First-principles data

formula & symmetry & case & functional & remark & result \\
\hline
gas-phase dissociative electron attachment e⁻ + BMe2(O2CH) → BMe2 + O2CH⁻ & - & - & B2GP-PLYP-D3(BJ)//ωB97X-D3(BJ) & not checked against measurements & thermodynamic energy threshold E$_{thr}$ at 0 K 2.13 eV \\
Nb$_{3}$Al$_{2}$C & P4$_{1}$32 & r2SCAN structure & LAK + Boltzmann transport with a constant relaxation time & the same calculation in r2SCAN missed its lab check on Hall coefficients for a constant mean free path & ordinary R$_{H}$ at 295 K (low-field limit, negative if electron-like) -6.00 ×10⁻¹⁰ m³/C \\
Si & Fd$\bar{3}$m & substitutional Ti on the Si site at the Lomer dislocation core, Burgers vector 1/2⟨110⟩, line along ⟨110⟩, glide plane (001), core structure: 5/7 ring, one defect per 15.4 Å of line & HSE06 on r2SCAN geometries & the same calculation in r2SCAN missed its lab check; the crystal between the cell's cores is strongly sheared & defect–dislocation binding energy at E$_{F}$ = E$_{V}$ + 0.23 eV, positive for attraction 1.29 eV; defect–dislocation binding energy at E$_{F}$ = E$_{V}$ + 0.93 eV, positive for attraction 1.29 eV \\
tetragonal (P42/nmc) HfO2 & - & clamped to the polar phase's (101) plane at -1% biaxial strain, in its own lowest orientation & r2SCAN+rVV10 & this method missed its lab check & ΔE vs. polar Pca21 film 85.2 meV per formula unit \\
Hf$_{0.5}$Zr$_{0.5}$O$_{2}$:(Sc,Ta) in the polar Pca2₁ phase, on 3.12% and 3.12% of cation sites respectively & - & stress-free, one quasi-random Hf15Zr15ScTaO64 cell & r2SCAN+rVV10 & - & Q$_{Bader}$(Sc), mean 2.14 e; Q$_{Bader}$(Hf), mean 2.73 e; Q$_{Bader}$(Zr), mean 2.69 e; Q$_{Bader}$(Ta), mean 3.04 e; Q$_{Bader}$(O), mean -1.35 e \\
CH$_{2}$N(ads) → HCN(ads) + H(ads) on the Ir(111) surface & - & - & rev-vdW-DF2 & not checked against measurements & ΔE$_{rxn}$ (species adsorbed separately) 0.27 eV \\
a-Al$_{2}$O$_{3}$ (7.2 OH/nm²) & - & reaction O-H* + PH3 → O-PH2* + H2, 1.11 nm² cell, gas at 10 Pa & transition-state theory on ωB97M-V//r2SCAN+rVV10 & r2SCAN+rVV10 missed its lab check on sticking probabilities; includes a surface proton's move; one patch of a glass that a learned potential made; other bonds change too; the slab has a lower form & E$_{a}$(from adsorbed state, 250 °C) in the Arrhenius rate law 2.39 eV; decadic logarithm of the rate coefficient in s⁻¹ for reaction out of the adsorbed state at 250 °C -12.1 \\
amorphous In-Zn oxide (In:Zn = 1:2) & - & O atom (bonded to 1 In and 3 Zn at 1.99 to 2.20 Å), defect-free, quenched sample 2 & r2SCAN with semicore states & such values missed their lab check; a learned potential made the glass & nuclear quadrupole coupling constant C_Q of ¹⁷O -3.31 MHz \\